amorphous InGaZnO4 (a-InGaZnO4), O atom (of a hydroxyl; neighbours Zn at 1.99 Å (which has 5 O), Ga at 2.01 Å (5 O), Zn at 2.25 Å (4 O); H at 0.989 Å; 0.99 Å from the defect) at interstitial H (charge +1; as a hydroxyl; nearest metals Ga at 2.5 Å, Zn at 2.5 Å, Zn at 2.7 Å, Ga at 2.7 Å and Ga at 2.8 Å) by r2SCAN with half a core hole (remark: such values missed their lab check; a learned potential made the glass; includes a lasting rearrangement of the glass) => O K-edge absorption onset shift relative to the same atom without the defect 1.84 eV, change in oxygen K-edge X-ray absorption centroid energy from that of the same atom without the defect 1.34 eV